First-principles data

## P substituting for Mo at the tetragonal MoSi₂(110)/N-terminated TiN(111) coincidence interface, one solute atom per 0.71 nm², matched at 4:9 surface cells, rotated by 0.1°, TiN strained by 0.9% and 0.6%
DFT-r2SCAN results
remark: not checked against measurements; an idealized interface, with no sites tried inside the TiN; the solute relaxes over 1 Å off that site
segregation energy from a substitutional site in bulk MoSi2 (negative if bound) (most stable site): -5.41 eV